Simulation summary

formula & space group & theory & result \\
\hline
intermetallic Pd4Ag4Au5 & I4/m & r²SCAN & interband ε2 (0.5 eV) 101; interband ε2 (0.75 eV) 40; interband ε2 (1 eV) 28; interband ε2 (1.25 eV) 22; interband ε2 (1.5 eV) 19; interband ε2 (2 eV) 14 \\
Mo12Al3Si (molybdenum aluminum silicide) & Pmmm & r²SCAN & interband ε2 (0.5 eV) 54; interband ε2 (0.75 eV) 56; interband ε2 (1 eV) 50; interband ε2 (1.25 eV) 45; interband ε2 (1.5 eV) 38; interband ε2 (2 eV) 31 \\
Y3MgC3 (yttrium magnesium carbide) & Pmma & r²SCAN+rVV10 & interband ε2 (0.5 eV) 40; interband ε2 (0.75 eV) 27; interband ε2 (1 eV) 21; interband ε2 (1.25 eV) 15; interband ε2 (1.5 eV) 11; interband ε2 (2 eV) 7.3 \\
intermetallic Ca2Mg & P4/mmm & r²SCAN & interband ε2 (0.5 eV) 57; interband ε2 (0.75 eV) 22; interband ε2 (1 eV) 20; interband ε2 (1.25 eV) 10; interband ε2 (1.5 eV) 6.7; interband ε2 (2 eV) 4.1 \\
intermetallic Nb8Ir & Fmmm & r²SCAN & interband ε2 (3 eV) 17; interband ε2 (5 eV) 18 \\
Sc3SeS2 & Immm & r²SCAN & interband ε2 (3 eV) 0.72; interband ε2 (5 eV) 5.7 \\
intermetallic La2AgAu4Al3 & P-4m2 & r²SCAN & interband ε2 (0.5 eV) 93; interband ε2 (0.75 eV) 44; interband ε2 (1 eV) 35; interband ε2 (1.25 eV) 27; interband ε2 (1.5 eV) 21; interband ε2 (2 eV) 15 \\
intermetallic Ca3Pt3Cu & Cmcm & r²SCAN & interband ε2 (0.5 eV) 30; interband ε2 (0.75 eV) 27; interband ε2 (1 eV) 27; interband ε2 (1.25 eV) 20; interband ε2 (1.5 eV) 17; interband ε2 (2 eV) 12 \\
GdTe (gadolinium telluride) & Fm-3m & r²SCAN+rVV10 & interband ε2 (3 eV) 2.1; interband ε2 (5 eV) 9.6 \\
Mg2Rh5BeB2 (magnesium rhodium beryllium boride) & P4/mbm & r²SCAN & interband ε2 (0.5 eV) 61; interband ε2 (0.75 eV) 38; interband ε2 (1 eV) 23; interband ε2 (1.25 eV) 16; interband ε2 (1.5 eV) 16; interband ε2 (2 eV) 13 \\
intermetallic Ru4RhPt & C2/m & r²SCAN & interband ε2 (0.5 eV) 130; interband ε2 (0.75 eV) 138; interband ε2 (1 eV) 117; interband ε2 (1.25 eV) 79; interband ε2 (1.5 eV) 62; interband ε2 (2 eV) 46 \\
YUPt6 & P4/mmm & r²SCAN & interband ε2 (3 eV) 26; interband ε2 (5 eV) 13 \\
intermetallic Sc2ZnAl3 & Pmm2 & r²SCAN & interband ε2 (0.5 eV) 34; interband ε2 (0.75 eV) 32; interband ε2 (1 eV) 27; interband ε2 (1.25 eV) 27; interband ε2 (1.5 eV) 24; interband ε2 (2 eV) 18 \\
BaSrCuGe3 (barium strontium copper germanide) & Fmmm & r²SCAN & interband ε2 (3 eV) 11; interband ε2 (5 eV) 7.4 \\
intermetallic NiRhAu2 & P4mm & r²SCAN & interband ε2 (3 eV) 10; interband ε2 (5 eV) 5.0 \\
Sr2Au6GaSi (strontium gold gallium silicide) & R-3m & r²SCAN & interband ε2 (3 eV) 7.9; interband ε2 (5 eV) 4.0 \\
intermetallic MoPt6In & P4/mmm & r²SCAN & interband ε2 (0.5 eV) 57; interband ε2 (0.75 eV) 45; interband ε2 (1 eV) 39; interband ε2 (1.25 eV) 42; interband ε2 (1.5 eV) 41; interband ε2 (2 eV) 41 \\
Sr2Ni3PtGe4 (strontium nickel platinum germanide) & P-4m2 & r²SCAN & interband ε2 (0.5 eV) 68; interband ε2 (0.75 eV) 57; interband ε2 (1 eV) 36; interband ε2 (1.25 eV) 25; interband ε2 (1.5 eV) 15; interband ε2 (2 eV) 9.8 \\
intermetallic Y2ScPt9 & P4/mmm & r²SCAN & interband ε2 (0.5 eV) 18; interband ε2 (0.75 eV) 17; interband ε2 (1 eV) 15; interband ε2 (1.25 eV) 25; interband ε2 (1.5 eV) 17; interband ε2 (2 eV) 24 \\
intermetallic YPt4In4 & P63/mmc & r²SCAN & interband ε2 (3 eV) 10; interband ε2 (5 eV) 8.3 \\
Nd2Zn5Sn & Cmcm & r²SCAN & interband ε2 (0.5 eV) 63; interband ε2 (0.75 eV) 42; interband ε2 (1 eV) 32; interband ε2 (1.25 eV) 29; interband ε2 (1.5 eV) 26; interband ε2 (2 eV) 17 \\
Sc6Pd5Sb (scandium palladium antimonide) & Cmmm & r²SCAN & interband ε2 (0.5 eV) 103; interband ε2 (0.75 eV) 39; interband ε2 (1 eV) 23; interband ε2 (1.25 eV) 14; interband ε2 (1.5 eV) 10; interband ε2 (2 eV) 8.0 \\
Zr2Fe3Si (zirconium iron silicide) & P63/mmc & r²SCAN & interband ε2 (3 eV) 16; interband ε2 (5 eV) 10 \\
intermetallic CaAgSn2 & Cmcm & r²SCAN & interband ε2 (0.5 eV) 20; interband ε2 (0.75 eV) 13; interband ε2 (1 eV) 20; interband ε2 (1.25 eV) 20; interband ε2 (1.5 eV) 15; interband ε2 (2 eV) 14 \\